{"formula": "KYHf2O6", "sg": "Fm-3m", "xc": "MACE-MPA-0 (machine-learned potential)", "ΔEf [eV atom⁻¹]": -3.21}
{"formula": "FeNiB2", "sg": "Amm2", "case": "uniaxial strain ε = +0.75% along [100]", "xc": "PET-OMat-S (machine-learned potential)", "cell volume per atom [A^3/atom]": 8.0}
{"formula": "CoZnO2", "sg": "Cm", "xc": "DFT (PBEsol)", "cell volume per atom [A^3/atom]": 11.5}
{"formula": "In3GaTe2Se2", "sg": "Cm", "case": "uniaxial strain ε = -1% along [100]", "xc": "PBE+D3(BJ)", "distance from tellurium to the furthest atom in its first coordination sphere [angstrom]": 2.838, "strain averaged over the two transverse directions [%]": 0.187}
{"formula": "Hg2TeS", "sg": "R-3m", "xc": "DFT (PBE)", "remark": "doubtful", "average Fermi velocity [10⁵ m/s]": 7.473}
{"formula": "PdGa2Si2", "sg": "P-3m1", "xc": "DFT-LDA", "ΔEf [eV atom⁻¹]": -0.01}
{"formula": "GeS", "sg": "P63/mmc", "xc": "DFT-LDA", "electronic DOS in a window of about ±0.2 eV centered on the Fermi energy [states/eV per atom]": 0.172, "average Fermi velocity [10⁵ m/s]": 7.128, "E − E(Cmcm) [meV atom⁻¹]": 92.84}
{"formula": "Pd2Ni2SiGe3", "sg": "Pm", "case": "+3.6% biaxial strain in the (001) plane", "xc": "DFT (PBE)", "distance from germanium to the furthest atom in its first coordination sphere [angstrom]": 2.894, "εzz (z normal to the (001) plane) [%]": -4.206}
{"formula": "CsRbSnI6", "sg": "F-43m", "xc": "PBEsol+D3(BJ)", "cell volume per atom [A^3/atom]": 39.1}
{"formula": "HfTi2O6", "sg": "I4/mmm", "case": "with the lattice vectors of HfSn2O6", "xc": "DFT (PBEsol)", "⟨dNN⟩ [angstrom]": 2.188, "average distance from the Ti site to its 8 nearest neighbors [angstrom]": 2.184}
{"formula": "B2 MnAu", "sg": "Pm-3m", "case": "under biaxial strain of +3% in the (111) plane, other dimensions fixed", "xc": "DFT (PBEsol)", "electronic DOS in a window of about ±0.4 eV centered on the Fermi energy [states/eV per atom]": 0.581, "highest spin moment of any atom [Bohr magnetons]": 3.922, "experimental value": "unstrained MnAu (distorted CsCl type, P4/mmm): ordered moment = 3.5 μB (for Mn)"}
{"formula": "Hf3ZrNb2N6", "sg": "P3m1", "case": "(0001) biaxial strain, ε = -1.2%", "xc": "PET-OMat-S (machine-learned potential)", "cell volume per atom [A^3/atom]": 11.4}
{"formula": "InGaSb2", "sg": "P3m1", "xc": "DFT (PBEsol)", "unit-cell parameter a [angstrom]": 4.443, "c-axis length [angstrom]": 7.339, "ρ_calc [g/cm^3]": 5.667, "⟨dNN⟩ [angstrom]": 2.694, "minimum first-shell distance around In [angstrom]": 2.768, "distance from indium to the furthest atom in its first coordination sphere [angstrom]": 2.813}
{"formula": "Cd2Zn2S3Se", "sg": "P3m1", "xc": "DFT (PBEsol)", "cell volume per atom [A^3/atom]": 22.7}
{"formula": "CdZnO2", "sg": "Pmc21", "case": "uniaxial strain ε = +1.5% along [100]", "xc": "DFT (PBE)", "distance from cadmium to the furthest atom in its first coordination sphere [angstrom]": 2.257, "strain averaged over the two transverse directions [%]": -0.535}
{"formula": "Pb4Se3Te", "sg": "C2/m", "case": "(100) biaxial strain, ε = -0.75%", "xc": "DFT (PBEsol)", "distance from selenium to the furthest atom in its first coordination sphere [angstrom]": 3.083, "εzz (z normal to the (100) plane) [%]": 0.826}